Compound, System, Theory, Remark, Vertical electron affinity EA_v [eV]
gaseous MoCl5(SMe), name: pentachloro(methanethiolato)molybdenum, r2SCAN-D4//ωB97X-D3(BJ), not checked against measurements, 3.39
gaseous Cr(C6H6)(CO)2, name: (benzene)dicarbonylchromium, ωB97M-V//ωB97X-D3(BJ), not checked against measurements; a ground state's spin is unsure; spin-contaminated, 0.51